SiIOC(CH3)(CHC(CH3)(O)) adsorbed on Ni/Si-terminated NiSi(010) (axes b < a < c) was studied in rev-vdW-DF2, where its d_min(C–Ni), adsorbate C to surface Ni equals 2.14 Å, its d_min(C–Si), adsorbate C to surface Si equals 1.98 Å, its d_min(O–Si), adsorbate O to surface Si equals 1.71 Å, its d_min(Si–Ni), adsorbate Si to surface Ni equals 2.25 Å, its shortest silicon-silicon bond from adsorbate to surface equals 2.39 Å and its r_max(C–C), adsorbate-internal bonds equals 1.52 Å.